DFT results

Ti4AlSnN2 [P-6m2] by r2SCAN → volume per atom 13.7 Å³/atom
NaBaPaO4 [Imma] by r2SCAN → formation enthalpy -3.19 eV per atom
ordered W0.5Mo0.5O3 [P2_1/c] by r2SCAN → principal EFG component V_zz at the W site -0.73 ×10²¹ V/m², (V_xx − V_yy)/V_zz at the W site 0.84, principal EFG component V_zz at the Mo site 0.37 ×10²¹ V/m², (V_xx − V_yy)/V_zz at the Mo site 0.90, Mo quadrupolar coupling constant C_Q (absolute value) 0.195 MHz, maximum molybdenum nuclear quadrupole resonance (NQR) frequency 0.052 MHz
RaSrPdF6 [Aea2] by r2SCAN → nearest-neighbour Pd–F distance 1.98 Å, nearest-neighbour Sr–F distance 2.54 Å, nearest-neighbour Ra–F distance 2.68 Å
EuPb3 [Pm-3m] by r2SCAN → unscreened plasma energy of the conduction electrons 3.84 eV, unscreened plasma energy (minimum over polarisation directions) 3.74 eV, lowest bulk plasmon energy 12.53 eV, plasmonic quality factor −ε_1/ε_2 at 633 nm 1.5, α_s (opaque sample) 22 %, luminous transmittance of a 10 nm thick film 21 %
U3Hf2ZrN6 [C2/m] by r2SCAN → Zr quadrupolar coupling constant C_Q (absolute value) 1.12 MHz, maximum zirconium nuclear quadrupole resonance (NQR) frequency 0.325 MHz
FrGaSe2 [C2/c] by r²SCAN+rVV10 shifted to the HSE06 gap → n(589 nm) for E ⊥ bc 2.18, refractive index n along [010] at λ = 589 nm 2.20, refractive index along the c axis at 589 nm 2.33
TmCo2Ge2 [I4/mmm] by r2SCAN → formation enthalpy -0.54 eV per atom
CoRu7 [P-6m2] by r2SCAN → DOS(E_F) 0.98 per eV per atom
EuIr2 [Fd-3m] by r2SCAN → compression modulus 183 GPa
NaAgZrCl6 [P-31c] by HSE06 → theoretical bandgap energy 3.86 eV
Rb2Sc2TiS6 [C2/m] by r²SCAN+rVV10 → m*_DOS (electrons) 2.9 mₑ, effective density of states in the conduction band at 300 K 1.2e+20 per cm³, energy offset of the second conduction band from the first 0.09 eV, m_h 0.63 mₑ, density-of-states mass m_d* for holes 1.7 mₑ, effective density of states in the valence band at 300 K 5.3e+19 per cm³
Li2WF6 [P4_2/mnm] by HSE06 → theoretical E_g (direct) 2.16 eV
La2PtCuGe2 [P-6m2] by r2SCAN → volume per atom 22.7 Å³/atom
NaMgIrH4 [P2_1/m] by r²SCAN with spin–orbit coupling → spin splitting ΔE_VB 0.00 meV, k-linear spin-splitting coefficient of the valence band 0.00 eV Å, magnitude of the conduction-band spin splitting 0.00 meV, conduction-band spin-splitting coefficient α 0.00 eV Å
LaSi5 [C2/m] by r2SCAN → σ_abs/V for a small spherical nanoparticle in water at λ = 400–700 nm 10 μm²/μm³, σ_abs/V for a small spherical nanoparticle in water at λ = 700–1350 nm 4.7 μm²/μm³
Sc8Co2Al [C2/m] by r2SCAN → DOS(E_F) 0.83 per eV per atom
CaNiBi2 [P4/nmm] by r²SCAN+rVV10 → Ni quadrupolar coupling constant C_Q (absolute value) 3.46 MHz, maximum nickel nuclear quadrupole resonance (NQR) frequency 1.73 MHz
Co2F5 [P-1] by r²SCAN+U → mean Bader effective charge Q_B of Co 1.79 e, mean Bader effective charge Q_B of F -0.72 e
NiCoO3 [P-1] by r²SCAN+U → mean Bader effective charge Q_B of Ni 1.38 e, mean Bader effective charge Q_B of Co 1.67 e, mean Bader effective charge Q_B of O -1.02 e
Sc6Ir5Zn [Immm] by r2SCAN → scandium 3d density of states at the Fermi energy per eV per scandium atom 0.33, iridium 5d density of states at the Fermi energy per eV per iridium atom 0.18, zinc 3d density of states at the Fermi energy per eV per zinc atom 0.019
CsBiO2 [C2/c] by r2SCAN → average Bader volume of Cs 35.8 Å^3, average Bader volume of Bi 27.4 Å^3, average Bader volume of O 17.5 Å^3
C2H10CeCl3O3 [P-1] by r²SCAN+rVV10 → separation of the two highest valence bands in the VBM spin channel 0.02 eV, energy distance to the opposite-spin VBM 2.62 eV
V2MnGa [Immm] by r2SCAN → average Bader volume of V 12.2 Å^3, average Bader volume of Mn 14.1 Å^3, average Bader volume of Ga 16.5 Å^3
K5EuMo4O16 [P2/m] by r2SCAN → net spin moment 0.23 Bohr magnetons per atom
Pd7Cu4Au [P-3m1] by r2SCAN → σ_abs/V for a small spherical nanoparticle in water at λ = 400–700 nm 20 μm²/μm³, σ_abs/V for a small spherical nanoparticle in water at λ = 700–1350 nm 4.4 μm²/μm³
KGdP4O12 [P2_1] by r2SCAN → hole mass along the b-axis 3.1 mₑ, hole effective mass at 13° from [10−1] 6.7 mₑ, hole effective mass at 18° from [101] 26 mₑ
K2CeSi6O15 [C2/c] by r²SCAN with spin–orbit coupling → spin splitting ΔE_VB 0.00 meV, k-linear spin-splitting coefficient of the valence band 0.00 eV Å, magnitude of the conduction-band spin splitting 0.00 meV, conduction-band spin-splitting coefficient α 0.00 eV Å
Cs3CaSn2F9 [P-3m1] by r2SCAN → volume per atom 20.3 Å³/atom
Ru2Rh3Pt4 [C2/m] by r2SCAN → mean Bader effective charge Q_B of Ru 0.37 e, mean Bader effective charge Q_B of Rh 0.10 e, mean Bader effective charge Q_B of Pt -0.26 e
Ba2CaCuMn2F14 [C2/c] by r²SCAN+U → 5p orbital population per Ba atom (occupied states) 6.0, centre of gravity of the occupied Ba 5p states with respect to the top of the valence band -10.47 eV, 3d orbital population per Cu atom (occupied states) 9.1, centre of gravity of the occupied Cu 3d states with respect to the top of the valence band -3.18 eV, 3d orbital population per Mn atom (occupied states) 4.8, centre of gravity of the occupied Mn 3d states with respect to the top of the valence band -3.69 eV
SrMnIrP2 [I-4m2] by r2SCAN → nearest-neighbour Ir–P distance 2.35 Å, nearest-neighbour Mn–P distance 2.35 Å, nearest-neighbour Sr–P distance 3.27 Å